First-principles data

Sb2SSeTe (R3m) (+0.75% biaxial strain in the (0001) plane) was studied in PBE+D3(BJ), where its mean atomic volume equals 27 Å3/atom.
Al$_3$Hf$_2$C$_2$N$_3$ (Imm2, no. 44) was studied in DFT-PBE, where its ΔH$_f$ equals -0.9 eV/atom.
Within DFT (r2SCAN), MgFe$_3$Ge$_2$O$_8$ (C2/m, no. 12) is found to have a net spin moment of 0.0 Bohr magnetons per atom.
Within AM05, IrCo$_3$ (Pm-3m, no. 221) (on the lattice of TaCo3) is found to have a mean density of states in a window of roughly ±0.2 eV centred on E$_F$ of 1.605 states/eV per atom, an electron spin polarization in an energy window around E$_F$ of -12.47 % and a highest spin magnetic moment among all atomic sites of 1.335 μ_B.